Computed values

| Formula | System | Theory | Remark | Spin-state splitting (singlet minus triplet) [kJ mol⁻¹] |
|---|---|---|---|---|
| gaseous MoCpCl3 | - | PBE0-D3(BJ)//ωB97X-D3(BJ) | the singlet is spin-contaminated, so the true gap may be twice this | 30.9 |
| gaseous NiH(Me-amd) | Me-amd: N,N'-dimethylacetamidinate | PBE0-D3(BJ)//ωB97X-D3(BJ) | the singlet is spin-contaminated, so the true gap may be twice this | 24.6 |
| gaseous Mo(HCOO)Br3 | - | r²SCAN-D4//ωB97X-D3(BJ) | the singlet is spin-contaminated, so the true gap may be twice this | 43.1 |